First-principles data

Within MACE-MPA-0+D3(BJ) (machine-learned potential), Ga2GeSe (I-42d) is found to have a ΔEf of -0.2 eV atom⁻¹.
Within MACE-MPA-0 (machine-learned potential), NbNiSi (I4/mmm) is found to have a ΔEf of -0.7 eV atom⁻¹.
Within vdW-DF3-opt2, Cs1 F6 K1 Pb1 (P3m1, no. 156) is found to have a ΔEf of -2.5 eV atom⁻¹.
Within HSE06 hybrid DFT, MgPtCu4 (F-43m) (remark: doubtful: it includes the strain energy of another functional's geometry) is found to have a ΔEf of -0.2 eV atom⁻¹.